## CsRbCaMgSb2 [Pmm2], 1 + 1 superlattice
PET-OMat-S (machine-learned potential) results
K_0: 18 GPa

## trigonal ordered BiSeI0.5Cl0.5 [P3m1], periodic 1/1 multilayer
LDA results
K_0: 33 GPa

## CdInBiSe [R3m]
PET-OMat-S (machine-learned potential) results
K_0: 34 GPa

## tetragonal Ti4WRu3 [P4/mmm]
PET-MAD-S 1.6 (machine-learned potential) results
K_0: 169 GPa

## tetragonal CuAgP2N4 [I-4], periodic 1/1 multilayer
PET-OMat-S+D3(BJ) (machine-learned potential) results
K_0: 191 GPa

## MoCo3Ni4 [I4/mmm]
EAM (force field) results
K_0: 162 GPa

## trigonal VTe2 [P-3m1]
rVV10 results
K_0: 36 GPa

## trigonal TaPtSe4 [P-3m1], periodic 1/1 multilayer
optB88-vdW results
K_0: 43 GPa

## zinc-blende ZnSe [F-43m]
Stillinger-Weber (force field) results
K_0: 63 GPa
measured: bulk modulus = 64 GPa

## hexagonal Na2NiCuAs2 [P-6m2]
HSE06 results
K_0: 47 GPa

## Hg3ZnSe2Te2 [P3m1]
MACE-MPA-0+D3(BJ) (machine-learned potential) results
K_0: 44 GPa

## V2Ru4ZnSi [P4/mmm], 1 + 1 superlattice
PET-OMat-S (machine-learned potential) results
K_0: 240 GPa

## Au4TiCu [Amm2], 1 + 1 superlattice
EAM (force field) results
K_0: 145 GPa

## Ag2In2SeSTe2 [R3m], 1 + 1 superlattice
MACE-MPA-0 (machine-learned potential) results
K_0: 41 GPa

## rhombohedral Sc2AsS [R-3m]
PBEsol results
K_0: 99 GPa

## AlGaTe2 [P4/mmm], 1 + 1 superlattice
PBEsol results
K_0: 58 GPa

## LaCoInGaBi [Pmmm], 1 + 1 superlattice
PET-OMat-S (machine-learned potential) results
K_0: 61 GPa

## trigonal CuAuNiSn2 [P3m1]
PET-OMat-S (machine-learned potential) results
K_0: 97 GPa

## tetragonal YScAu2Cd2 [P4/mmm], periodic 1/1 multilayer
PET-OMat-S (machine-learned potential) results
K_0: 78 GPa

## tetragonal MgHf2In [P4/mmm]
PET-OMAD-S (machine-learned potential) results
K_0: 84 GPa

## tetragonal HfInN2 [P4/mmm], periodic 1/1 multilayer
PBEsol results
K_0: 204 GPa

## monoclinic Ag2ScAlO4 [P2/c], periodic 2/2 multilayer
MACE-MPA-0 (machine-learned potential) results
K_0: 138 GPa

## MoNi3Cu2Pd2 [Pm], 2 + 2 superlattice
EAM (force field) results
K_0: 124 GPa

## tetragonal CoSnPb [P4/mbm], periodic 1/1 multilayer
SevenNet-0 (machine-learned potential) results
K_0: 61 GPa

## monoclinic Mg2Pd3Au3 [P21/m], periodic 2/2 multilayer
PET-OMat-S (machine-learned potential) results
K_0: 115 GPa

## trigonal YHf2N3 [P-3m1]
PET-OMat-S (machine-learned potential) results
K_0: 220 GPa

## monoclinic ordered Sc3Hf0.5Zr0.5 [Pm], periodic 1/1 multilayer
PET-OMAD-S (machine-learned potential) results
K_0: 57 GPa

## LiNbFePb [F-43m]
SevenNet-0+D3(BJ) (machine-learned potential) results
K_0: 161 GPa

## Nb2CrIr [P4/mmm]
MACE-MPA-0 (machine-learned potential) results
K_0: 234 GPa

## orthorhombic ordered Hf0.5Zr0.5CuSn0.5Si0.5P [Pmm2], periodic 1/1 multilayer
PET-MAD-S 1.6 (machine-learned potential) results
K_0: 128 GPa

## tetragonal Ta3Fe2 [I4/mmm]
EAM (force field) results
K_0: 137 GPa

## rhombohedral Lu4Sb2BiAs [R-3m], periodic 1/1 multilayer
PET-MAD-S 1.6 (machine-learned potential) results
K_0: 66 GPa